First-principles data

Task: estimate the vdW-DF-C09 result for scandium monochloride [R3̄m, rhombohedral].
Answer: near-Fermi-level density of states (DOS, window half-width ≈ 0.2 eV) 1.768 states/eV per atom and average Fermi velocity 0.956 10⁵ m/s

Task: estimate the OFR2 result for NiY₂Ge₂ [C2/m, monoclinic] (remark: doubtful: it includes the strain energy of another functional's geometry).
Answer: formation energy per atom -0.9 eV per atom

Task: estimate the r2SCAN+D3(BJ) result for the Ge_Nb defect in 2H-niobium disulfide (site fraction 1/8) (remark: doubtful: the cells may differ in a second way, such as a distortion that only some of them made, so their differences needn't come from the stated change).
Answer: near-Fermi-level density of states (DOS, window half-width ≈ 0.4 eV) 0.559 states/eV per atom

Task: estimate the DFT-LDA result for Ga₆P₅Sb(010) surface [Cm, monoclinic] (film thickness 5.9 Å).
Answer: work function φ 5.0 eV

Q: What does SOGGA11 give for Al₈FeMn₇ [I4/mmm, tetragonal] (two solute atoms near each other) (remark: doubtful: it includes the strain energy of another functional's geometry)?
A: The pair binding energy (negative = bound) is -0.011 eV.

Task: estimate the rMS-RPBEl result for a neutral Cu-on-Cd antisite in YbCu4Cd [F-43m] (24-atom cell, from the pure elements) (remark: doubtful: it includes the strain energy of another functional's geometry).
Answer: formation energy 0.6 eV

Q: What does r2SCAN meta-GGA give for NaCl-type scandium phosphide?
A: The G_VRH is 69.58 GPa, the Hill-averaged Young's modulus is 170.1 GPa, the C11 is 225.7 GPa, the C12 is 40.36 GPa, the C44 is 57.36 GPa and the ν_VRH is 0.222.

Task: estimate the vdW-DF3-opt1 result for the Cu_Ni[0] defect in CuNiV₂ [P4/mmm, tetragonal] (supercell size: 36 atoms).
Answer: near-Fermi-level density of states (DOS, window half-width ≈ 0.4 eV) 1.036 states/eV per atom